Simulation summary

DFT (PBEsol) gives orthorhombic indium aluminum nitride In2AlN3 [Cmc21] (-1% uniaxial strain along [010]) a cell volume per atom of 13.5 Å3/atom.
r2SCAN meta-GGA predicts that monoclinic ordered Ga0.5Al0.5N [Cm] has a cell volume per atom of 10.9 Å3/atom.
PET-OMAD-S (machine-learned potential) gives monoclinic ordered In0.75Ga0.25Bi [Cm] a cell volume per atom of 36.3 Å3/atom.
DFT (PBE) gives tetragonal ordered PbHf0.5Ti0.5O3 [P4mm] (-1.5% biaxial strain in the (100) plane) a cell volume per atom of 13.6 Å3/atom.